With LAK on r2SCAN geometries, we obtain for a Ga atom (bonded to 4 O; 3.50 Å from the defect) at interstitial H (charge -1; as H on metal; nearest metals Ga at 1.6 Å, In at 2.1 Å, In at 2.7 Å, Zn at 3.3 Å and In at 3.4 Å) in amorphous InGaZnO4 (remark: such values missed their lab check; a learned potential made the glass; usually not the lowest form at this charge) a ⁷¹Ga quadrupole coupling C_Q (eQV_zz/h) of 29.3 MHz.
With r²SCAN, we obtain for a Ga atom (bonded to 4 O at 1.81 to 1.93 Å) in gallium zinc oxide (amorphous, 2 Ga per 1 Zn) (sample 2, generated by quenching, no defect introduced) (remark: such values missed their lab check; a learned potential made the glass) a ⁷¹Ga quadrupole coupling C_Q (eQV_zz/h) of 22.2 MHz and a ηQ of 0.27.
Calculations on a Ga atom (bonded to 4 O at 1.83 to 1.88 Å) in amorphous In-Ga-Zn oxide (In:Ga:Zn = 2:1:1) (defect-free, quenched sample 2) with r2SCAN with semicore states (remark: such values missed their lab check; a learned potential made the glass) yield a ⁷¹Ga quadrupole coupling C_Q (eQV_zz/h) of 12.0 MHz.
With r²SCAN, we obtain for a Ga atom (with a share of the trapped electrons; neighbours O at 1.93, 1.93 and 1.94 Å; nearest metal Ga at 2.46 Å; 1.14 Å from the defect) at an O vacancy (charge 0; the missing O was bonded to 3 Ga; nearest metals Ga at 1.1 Å, Ga at 1.7 Å, Ga at 2.6 Å, Ga at 3.1 Å and Ga at 3.5 Å) in amorphous Ga2O3 (remark: such values missed their lab check; a learned potential made the glass) a ⁷¹Ga quadrupole coupling C_Q (eQV_zz/h) of -16.2 MHz and a ηQ of 0.54.
Calculations on a Ga atom (bonded to 4 O at 1.81 to 1.87 Å) in amorphous InGaZnO_x (In/Ga/Zn molar ratio 1/3/2) (sample 2, generated by quenching, no defect introduced) with r2SCAN with semicore states (remark: such values missed their lab check; a learned potential made the glass) yield a ⁷¹Ga quadrupole coupling C_Q (eQV_zz/h) of 15.6 MHz.
Calculations on a Ga atom (bonded to 6 O; to 5 O without the defect; 2.44 Å from the defect) at interstitial H (charge +1; as a hydroxyl; nearest metals Ga at 2.3 Å, Ga at 2.4 Å, Ga at 2.6 Å, Zn at 2.7 Å and In at 2.7 Å) in amorphous InGaZnO_x (In/Ga/Zn molar ratio 2/2/1) with r²SCAN (remark: such values missed their lab check; a learned potential made the glass) yield a ⁷¹Ga quadrupole coupling C_Q (eQV_zz/h) of -9.0 MHz and a ηQ of 0.28.
With LAK on r2SCAN geometries, we obtain for a Ga atom (bonded to 4 O at 1.79 to 1.94 Å) in amorphous InGaZnO_x (In/Ga/Zn molar ratio 3/2/1) (sample 2, generated by quenching, no defect introduced) (remark: such values missed their lab check; a learned potential made the glass) a ⁷¹Ga quadrupole coupling C_Q (eQV_zz/h) of 23.7 MHz.
With HSE06 on r2SCAN geometries, we obtain for a Ga atom (bonded to 5 O at 1.86 to 2.05 Å) in amorphous InGaZnO_x (In/Ga/Zn molar ratio 3/1/2) (sample 5, generated by quenching, no defect introduced) (remark: such values missed their lab check; a learned potential made the glass) a ⁷¹Ga quadrupole coupling C_Q (eQV_zz/h) of -19.2 MHz.
Calculations on a Ga atom (bonded to 4 O; 3.58 Å from the defect) at interstitial H (charge -1; as H on metal; nearest metals Zn at 1.6 Å, Zn at 1.6 Å, Zn at 2.6 Å, Zn at 2.8 Å and Zn at 3.5 Å) in gallium zinc oxide (amorphous, 1 Ga per 2 Zn) with r²SCAN (remark: such values missed their lab check; a learned potential made the glass; usually not the lowest form at this charge; includes a lasting rearrangement of the glass) yield a ⁷¹Ga quadrupole coupling C_Q (eQV_zz/h) of 15.9 MHz and a ηQ of 0.87.
With LAK on r2SCAN geometries, we obtain for a Ga atom (bonded to 5 O; 3.67 Å from the defect) at interstitial H (charge -1; as a hydroxyl; nearest metals Ga at 2.5 Å, Ga at 2.5 Å, Ga at 2.7 Å, Ga at 3.0 Å and Ga at 3.1 Å) in indium gallium oxide (amorphous, 1 In per 5 Ga) (remark: such values missed their lab check; a learned potential made the glass; metals trap two of the electrons, and in HSE06 such forms are almost never as stable as charge +1; includes a lasting rearrangement of the glass) a ⁷¹Ga quadrupole coupling C_Q (eQV_zz/h) of 26.3 MHz.
Calculations on a Ga atom (bonded to 4 O; to 5 O without the defect; 2.29 Å from the defect) at an O vacancy holding one H (charge +1; as H on metal; the missing O was bonded to 2 In, 1 Ga and 1 Zn; nearest metals In at 2.1 Å, In at 2.3 Å, Ga at 2.3 Å, Zn at 3.0 Å and Zn at 3.4 Å) in amorphous InGaZnO_x (In/Ga/Zn molar ratio 2/1/3) with HSE06 on r2SCAN geometries (remark: such values missed their lab check; a learned potential made the glass) yield a ⁷¹Ga quadrupole coupling C_Q (eQV_zz/h) of 25.3 MHz.
With HSE06 on r2SCAN geometries, we obtain for a Ga atom (bonded to 4 O at 1.80 to 1.93 Å) in indium gallium oxide (amorphous, 1 In per 2 Ga) (sample 2, generated by quenching, no defect introduced) (remark: such values missed their lab check; a learned potential made the glass) a ⁷¹Ga quadrupole coupling C_Q (eQV_zz/h) of 24.8 MHz.
With r²SCAN, we obtain for a Ga atom (bonded to 5 O at 1.83 to 2.15 Å) in amorphous InGaZnO_x (In/Ga/Zn molar ratio 1/4/1) (sample 2, generated by quenching, no defect introduced) (remark: such values missed their lab check; a learned potential made the glass) a ⁷¹Ga quadrupole coupling C_Q (eQV_zz/h) of 18.6 MHz and a ηQ of 0.83.
With HSE06 on r2SCAN geometries, we obtain for a Ga atom (bonded to 5 O at 1.83 to 2.25 Å) in amorphous InGaZnO_x (In/Ga/Zn molar ratio 1/2/1) (sample 3, generated by quenching, no defect introduced) (remark: such values missed their lab check; a learned potential made the glass) a ⁷¹Ga quadrupole coupling C_Q (eQV_zz/h) of -26.5 MHz.
With HSE06 on r2SCAN geometries, we obtain for a Ga atom (bonded to 5 O; 3.67 Å from the defect) at an O vacancy (charge +2; the missing O was bonded to 2 In and 2 Zn; nearest metals Zn at 2.3 Å, In at 2.5 Å, Zn at 2.6 Å, In at 3.1 Å and In at 3.3 Å) in amorphous InGaZnO_x (In/Ga/Zn molar ratio 4/2/3) (remark: such values missed their lab check; a learned potential made the glass) a ⁷¹Ga quadrupole coupling C_Q (eQV_zz/h) of 15.9 MHz.
Calculations on a Ga atom (bonded to 5 O; 3.19 Å from the defect) at an O vacancy holding two H (charge +2; as one H on metal and a hydroxyl; the missing O was bonded to 2 Ga and 2 Zn; nearest metals Ga at 1.8 Å, Zn at 2.2 Å, Ga at 2.3 Å, Zn at 2.5 Å and Ga at 3.2 Å) in gallium zinc oxide (amorphous, 5 Ga per 1 Zn) with HSE06 on r2SCAN geometries (remark: such values missed their lab check; a learned potential made the glass) yield a ⁷¹Ga quadrupole coupling C_Q (eQV_zz/h) of -20.0 MHz.
Calculations on a Ga atom (bonded to 4 O; 2.86 Å from the defect) at interstitial H (charge -1; as H on metal; nearest metals Ga at 1.5 Å, Ga at 2.6 Å, Ga at 2.9 Å, In at 2.9 Å and In at 3.3 Å) in amorphous In-Ga oxide (In:Ga = 2:1) with LAK on r2SCAN geometries (remark: such values missed their lab check; a learned potential made the glass; usually not the lowest form at this charge; includes a lasting rearrangement of the glass; the sign means little, as η is near 1) yield a ⁷¹Ga quadrupole coupling C_Q (eQV_zz/h) of 14.1 MHz.
Calculations on a Ga atom (bonded to 4 O; 3.74 Å from the defect) at an O vacancy (charge +2; the missing O was bonded to 1 Ga and 2 Zn; nearest metals Ga at 1.8 Å, Zn at 2.6 Å, Zn at 3.0 Å, Zn at 3.3 Å and Zn at 3.5 Å) in amorphous In-Ga-Zn oxide (In:Ga:Zn = 1:3:6) with r²SCAN (remark: such values missed their lab check; a learned potential made the glass; includes a lasting rearrangement of the glass; the sign means little, as η is near 1) yield a ⁷¹Ga quadrupole coupling C_Q (eQV_zz/h) of 13.9 MHz and a ηQ of 0.95.
With LAK on r2SCAN geometries, we obtain for a Ga atom (bonded to 4 O; 3.41 Å from the defect) at an O vacancy holding two H (charge +2; as one H on metal and a hydroxyl; the missing O was bonded to 1 In and 3 Zn; nearest metals In at 2.0 Å, Zn at 2.1 Å, Zn at 2.3 Å, Zn at 2.8 Å and Zn at 3.1 Å) in amorphous InGaZnO_x (In/Ga/Zn molar ratio 3/1/1) (remark: such values missed their lab check; a learned potential made the glass) a ⁷¹Ga quadrupole coupling C_Q (eQV_zz/h) of -21.0 MHz.
With LAK on r2SCAN geometries, we obtain for a Ga atom (bonded to 4 O; 3.28 Å from the defect) at an O vacancy holding one H (charge +1; as H on metal; the missing O was bonded to 3 In and 1 Zn; nearest metals Zn at 1.8 Å, In at 2.2 Å, In at 2.4 Å, In at 2.6 Å and In at 3.2 Å) in amorphous InGaZnO_x (In/Ga/Zn molar ratio 2/1/2) (remark: such values missed their lab check; a learned potential made the glass; the sign means little, as η is near 1) a ⁷¹Ga quadrupole coupling C_Q (eQV_zz/h) of 16.6 MHz.
Calculations on a Ga atom (neighbours O at 1.84, 1.88 and 1.89 Å; H at 1.64 Å; nearest metal Zn at 3.08 Å; 1.64 Å from the defect) at an O vacancy holding one H (charge +1; as H on metal; the missing O was bonded to 1 In, 1 Ga and 1 Zn; nearest metals Ga at 1.8 Å, Zn at 2.0 Å, In at 2.5 Å, Zn at 3.3 Å and In at 3.8 Å) in amorphous InGaZnO_x (In/Ga/Zn molar ratio 5/1/6) with r²SCAN (remark: such values missed their lab check; a learned potential made the glass; the sign means little, as η is near 1) yield a ⁷¹Ga quadrupole coupling C_Q (eQV_zz/h) of -16.5 MHz and a ηQ of 0.99.
With LAK on r2SCAN geometries, we obtain for a Ga atom (bonded to 4 O; to 5 O without the defect; 2.49 Å from the defect) at an O vacancy (charge 0; the missing O was bonded to 1 In and 2 Ga; nearest metals In at 1.4 Å, Ga at 2.0 Å, Ga at 2.5 Å, Zn at 3.5 Å and Ga at 3.5 Å) in amorphous InGaZnO_x (In/Ga/Zn molar ratio 2/3/1) (remark: such values missed their lab check; a learned potential made the glass) a ⁷¹Ga quadrupole coupling C_Q (eQV_zz/h) of -12.6 MHz.
Calculations on a Ga atom (bonded to 4 O at 1.81 to 1.90 Å) in amorphous InGaZnO_x (In/Ga/Zn molar ratio 1/1/2) (sample 6, generated by quenching, no defect introduced) with r²SCAN (remark: such values missed their lab check; a learned potential made the glass) yield a ⁷¹Ga quadrupole coupling C_Q (eQV_zz/h) of -13.0 MHz and a ηQ of 0.54.